Calculated properties

formula, space group, case, functional, vacuum work function [eV]
Ti3TaIn2C2, P3m1, "(11-20) surface, 6.2 Å film", r²SCAN+SOC, 3.6